First-principles data

## CNb in #225, B in an interstitial position, most stable position, B coordination: 3 C + 1 Nb, B precursor: B₂H₆, by-product: H₂
r2SCAN results
remark: not checked against measurements; the defect's cell may have distorted, which slightly raises its energy
solution energy (without zero-point energy): 3.39 eV
solution energy (with zero-point energy): 3.07 eV

## α-cristobalite SiO₂(101) at a hydroxyl coverage of 4.9 nm⁻² (one OH per silanol Si), reaction O-SiH2(NEt2)* + H2O2 → O-SiH2(OOH)* + HNEt2 (co-reactant's ligand exchange; following O-H* + SiH2(NEt2)2 → O-SiH2(NEt2)* + HNEt2; the grafted Si is bonded to one O of the surface), periodic cell with a 1.63 nm² cross section
HSE06-D3(BJ)//r²SCAN+rVV10 with a ωB97M-V cluster correction results
remark: r2SCAN+rVV10 missed its lab check on barriers; other bonds change too
activation barrier (from the adsorbed state): 0.48 eV
transition-state energy (relative to the separated reactants): -0.15 eV
reverse barrier (from the adsorbed products): 0.88 eV
overall barrier (largest rise from any state to a later one, desorption included): 0.75 eV

## polar Pca2₁ HfO₂ containing Nd on 6.25% of cation sites together with compensating O-site vacancies on 1.56% of O sites, Hf₃₀Nd₂O₆₃ SQS supercell, one configuration, matched to the polar phase's (001) plane at 0% biaxial strain, own lowest-energy orientation
HSE06 on r²SCAN+rVV10 geometries results
remark: not checked against measurements; 4f levels left out
highest filled level relative to the polar Pca21 film's (aligned at the anions): 0.00 eV
lowest empty level relative to the polar Pca21 film's (aligned at the anions): 0.00 eV

## monoclinic HfO₂(001) film with Ti₃AlC(001) top and bottom electrodes, La on Ti's site (0.5 Å outside the electrode's outer plane; nearest its centre are La at 0.0 Å, O at 2.4 Å and C at 2.6 Å) in a stack
PBEsol on r²SCAN geometries results
remark: atoms' shifts narrowly missed their lab check; one small model of the interface; atoms move off their sites; the stack's own moments are left out
initial-state O 1s binding-energy shift caused by the defect (one atom 2.4 Å from the defect's centre): -0.32 eV
initial-state C 1s binding-energy shift caused by the defect (one atom 2.6 Å from the defect's centre): -0.11 eV
initial-state Al 2p binding-energy shift caused by the defect (one atom 2.9 Å from the defect's centre): -0.05 eV
initial-state O 1s binding-energy shift caused by the defect (one atom 2.9 Å from the defect's centre): -0.10 eV
initial-state Al 2p binding-energy shift caused by the defect (one atom 3.0 Å from the defect's centre, the lower in value of 2 sorts there): -0.18 eV
initial-state Al 2p binding-energy shift caused by the defect (one atom 3.0 Å from the defect's centre, the higher in value of 2 sorts there): 0.02 eV

## substitutional Pt on the Ta site in amorphous Ir₄₅Ta₅₅, avg. over sites
r2SCAN results
remark: this method missed its lab check; a learned potential made the glass; only 2 sites gave a value; sites were chosen for an easy hop of the host's atom
activation energy of the vacancy hop relative to Ta's own (barrier difference less binding): 0.31 eV

## bare (001) surface of monoclinic HfO₂, surface O atom (bonded to 2 Hf, and to Ga of the adsorbate; level with the adsorbate-free surface's top heavy atom) beside intact adsorbed GaEt3, at a coverage of 0.95/nm²
PBEsol ΔSCF on r²SCAN+rVV10 geometries results
remark: its lab check passed, but had no case like this; the surface is metastable, as it has a lower form
core-level O 1s binding energy (from the vacuum level of the adsorbate-free surface, calibrated to one measured line): 535.79 eV
core-level O 1s binding-energy shift (relative to the substrate's own line): -0.39 eV

## F-43m phase of BAs with C-for-B substitution at 3.12% of the B positions (doping level 1.1×10²¹ cm⁻³), regularly spaced neutral dopants, constrained to the pristine r2SCAN cell, no SO coupling
r2SCAN results
remark: the same calculation in HSE06 missed its lab check
optical effective mass (undoped host with as many electrons in rigid bands): 0.373 m_e
unscreened plasma energy (undoped host with as many electrons in rigid bands): 2.06 eV

## diamond cubic Si in Fd-3m, Bi on Si's site next to a vacancy of Si, charge 0, spin 1/2, about Cs symmetry, nucleus: Si with 3 Si at 2.34 to 2.36 Å, with the most spin, mean of 2 alike
HSE06 results
remark: the ground state is unsure; may be spin-contaminated
net spin on the atom (in its Voronoi cell): 0.465 electrons
net s spin on the atom (in its PAW sphere): 0.034 electrons
net p spin on the atom (in its PAW sphere): 0.156 electrons
net d spin on the atom (in its PAW sphere): -0.001 electrons

## bare (111)-oriented aluminum surface, surface Al atom (bonded to 8 Al, and to C of the adsorbate; 0.2 Å above the adsorbate-free surface's top heavy atom) beside intact adsorbed HCOOH, at a coverage of 0.91/nm²
PBEsol ΔSCF on r²SCAN+rVV10 geometries results
remark: its lab check passed, but had no case like this
core-level Al 2p3/2 binding energy (from the Fermi level, calibrated to one measured line): 72.63 eV
core-level Al 2p3/2 binding-energy shift (relative to the substrate's own line): -0.01 eV

## amorphous Ga-Zn oxide (Ga:Zn = 1:2), O atom (neighbours Ga at 1.84 Å (which has 4 O), Zn at 1.96 Å (4 O), Zn at 2.02 Å (4 O), Ga at 2.12 Å (4 O); 2.95 Å from the defect) at an O vacancy holding one H (charge +1; as H on metal; the missing O was bonded to 2 Ga and 1 Zn; nearest metals Zn at 1.9 Å, Ga at 2.0 Å, Ga at 2.4 Å, Zn at 3.2 Å and Ga at 3.3 Å)
r²SCAN ΔSCF results
remark: not checked against measurements; a learned potential made the glass; without the cell's charged background, about 0.2 eV higher per unit of positive charge
core-level O 1s binding-energy shift (relative to its element's mean in the defect-free film): 0.52 eV

## the reaction MoO2(acac)2* + H* → MoO2(acac)* + Hacac* on Mo(111), Hacac: acetylacetone (enol), acac: acetylacetonate
harmonic transition-state theory on RPBE//rev-vdW-DF2 results
remark: probably too high; only an estimate, as no saddle converged
log10 of the forward rate constant in s⁻¹ (200 °C, per site at unit coverages): 2.9
log10 of the forward rate constant in s⁻¹ (300 °C, per site at unit coverages): 5.1
log10 of the forward rate constant in s⁻¹ (400 °C, per site at unit coverages): 6.6
log10 of the backward rate constant in s⁻¹ (300 °C, per site at unit coverages): 7.5

## SiHCl2 adsorbed on Si-terminated PtSi(011) (axes b < a < c) precovered with 3.8 CH2CHCH2 per nm², simulation cell of 1.58 nm² in the surface plane
rev-vdW-DF2 results
remark: this method missed its lab check on clean surfaces
formation energy (against HCl(g), SiH4(g) and H2(g)): -2.32 eV
change in adsorption energy from the clean surface (positive if weaker): 0.31 eV

## Pd₂Si in #189, Ge diffusion by exchange with a vacancy, substitutional on the Pd site, paired with a Pd vacancy, chemical potentials limited by the elemental phases or spontaneous vacancy formation, competing compounds neglected
optB86b-vdW on r²SCAN geometries results
remark: the same calculation in r2SCAN missed its lab check; diffusion in real samples may be far faster
activation energy of diffusion with equilibrium vacancies (Pd-rich): 2.40 eV
activation energy of diffusion with equilibrium vacancies (Si-rich): 1.39 eV

## transfer of one chlorine atom from SiH₃Cl* to the surface, leaving SiH₃*, on NiSi(111) (Ni/Si-terminated, 2.6 preadsorbed PF₃/nm²), simulation cell of 1.16 nm² in the surface plane
harmonic transition-state theory on RPBE//rev-vdW-DF2 results
remark: any barrier to entering the layer is left out
log10 of the reaction probability per collision from the gas (300 °C, if the layer doesn't block it): -14.8

## amorphous ternary oxide containing indium and zinc in a mole ratio of 1 to 5, Zn atom (bonded to 4 O; 3.77 Å from the defect) at an O vacancy with one H 2.6 Å away (charge +1; as H on metal; the missing O was bonded to 1 In and 3 Zn; the metals nearest to the vacant site are Zn at 2.4 Å, Zn at 2.6 Å, Zn at 2.7 Å, In at 2.9 Å and Zn at 3.1 Å)
r2SCAN results
remark: such values missed their lab check; a learned potential made the glass; includes a lasting rearrangement of the glass; the sign means little, as η is near 1
quadrupole coupling C_Q of ⁶⁷Zn: -16.5 MHz
field-gradient asymmetry η: 0.91

## β-Si3N4(0001) with 6.0 F and 6.0 NH per nm², ligand transfer F* + AlCl2(CH3) → Cl* + AlFCl(CH3), which hands Cl to a top Si atom (originally bonded to 3 N and 1 F), 1.50 nm² cell
rev-vdW-DF2//r²SCAN+rVV10 results
remark: not checked against measurements
adsorption energy before reaction (negative if bound): -0.76 eV
reaction energy (from the separated reactants to the separated products): 0.33 eV
reaction energy (from the separated reactants to the adsorbed products, before desorption): -0.47 eV
desorption energy of the gaseous product: 0.80 eV

## amorphous ternary oxide containing indium and gallium in a mole ratio of 1 to 2, In atom (bonded to 5 O; 3.19 Å from the defect) at an O vacancy holding one H (charge +1; as H on metal; the missing O was bonded to 1 In and 2 Ga; nearest metals Ga at 1.7 Å, In at 2.2 Å, Ga at 2.4 Å, In at 3.2 Å and Ga at 3.6 Å)
r2SCAN results
remark: not checked against measurements; a learned potential made the glass; without the cell's charged background, about 0.2 eV higher per unit of positive charge; with the core hole its sign may differ
initial-state In 1s binding-energy shift (relative to its element's mean in the defect-free film): 0.60 eV
initial-state In 1s binding-energy shift (relative to the same atom without the defect): 0.07 eV

## F-43m phase of SiGe with Se-for-Ge substitution at 6.25% of the Ge positions (doping level 1.5×10²¹ cm⁻³), ordered alloy, neutral dopants in a periodic supercell, undoped r2SCAN lattice parameters, without SOC
TASK on r²SCAN geometries results
remark: not checked against measurements; its carriers are neither clearly free nor bound
shift of the valence band edge on doping (aligned at the host's cores): -0.203 eV
spectral weight kept by the valence band edge: 94 %
share of the valence band edge on Se: 3.4 %

## amorphous indium gallium zinc oxide with an atomic ratio of In:Ga:Zn = 1:3:6, Ga atom (bonded to 4 O; 3.98 Å from the defect) at an O vacancy holding one H (charge -1; as H on metal; the missing O was bonded to 2 Ga and 2 Zn; nearest metals Zn at 1.8 Å, Zn at 2.2 Å, Ga at 2.7 Å, Ga at 3.1 Å and Ga at 3.4 Å)
r2SCAN results
remark: such values missed their lab check; a learned potential made the glass; it may ionize in a larger cell; metals trap two of the electrons, and in HSE06 such forms are almost never as stable as charge +1
quadrupole coupling C_Q of ⁷¹Ga: 17.0 MHz
field-gradient asymmetry η: 0.35

## CTa in #225, Os-on-C substitution, Δμ_i ≤ 0 and vacancy E_f ≥ 0 as the only bounds on the rich limits, no limits from other compounds
optB86b-vdW on r²SCAN geometries results
remark: not checked against measurements
solution energy (Ta-rich, Os from bulk Os): 6.10 eV
solution energy (C-rich, Os from bulk Os): 6.69 eV

## Cd-S bond breaking by acid hydrolysis (H₃O⁺, aqueous) in the Cd(OH)(H₂O)₂-SH cluster model of CdS, explicit solvation by 3 extra waters, 1 molar etchant, hydrolytic mechanism
ωB97M-V/SMD//B3LYP-D4 results
remark: this method missed its lab check; the change with temperature is unreliable; the metal has fewer neighbors than in many solids, so may react far more easily than its film; the metal may hold too few waters; ωB97M-V's barriers on metals are below measured ones
Gibbs energy barrier at 80 °C (largest rise from the reactants or any minimum reached first): 53.6 kJ/mol
log10 of the Eyring rate per bond in s⁻¹ (80 °C, 1 mol/L of etchant): 4.9
Gibbs energy barrier at 160 °C (largest rise from the reactants or any minimum reached first): 54.2 kJ/mol
log10 of the Eyring rate per bond in s⁻¹ (160 °C, 1 mol/L of etchant): 6.4

## bare hexagonal La₂O₃(0001), ordered monolayer of the thiol C18H38S (R-SH → RS* + H*, R = octadecyl, H* on a surface anion), molecular coverage 3.74 nm⁻², 2 per periodic cell
rev-vdW-DF2 results
remark: this kind of calculation missed its lab check; such tilts were far too large; includes a rearrangement of the surface
mean tilt of the tails from the surface normal: 47.5 degrees

## amorphous indium gallium zinc oxide with an atomic ratio of In:Ga:Zn = 2:1:3, Zn atom (bonded to 4 O; 3.04 Å from the defect) at interstitial H (charge -1; as H on metal; nearest metals In at 1.8 Å, Zn at 2.4 Å, Zn at 2.5 Å, In at 2.8 Å and Zn at 3.0 Å)
HSE06 on r²SCAN geometries results
remark: such values missed their lab check; a learned potential made the glass; usually not the lowest form at this charge
quadrupole coupling C_Q of ⁶⁷Zn: -26.9 MHz

## AlN(0001) with 0.75 F per top-layer Al atom, surface F atom (bonded to Al; 0.1 Å below the adsorbate-free surface's top heavy atom; one of 2 alike) beside intact adsorbed CO, at a coverage of 1.00/nm²
r²SCAN on r²SCAN+rVV10 geometries results
remark: the slab has an unscreened polarization field; a bond of the surface opens
Bader charge of F (ground state): -0.85 e
Bader charge of F (with the core hole, counting its charge): -0.01 e
range of the initial-state F 1s shifts over the like atoms (highest less lowest): 0.18 eV